r2SCAN+U run on CaFe4(PO4)4 (space group P-1) finished: total magnetic moment per atom = 0.00 μ_B/atom
r2SCAN run on orthorhombic ordered Sr0.5Ca0.5Pd (space group Amm2) finished: density of states at the Fermi level = 0.29 per eV per atom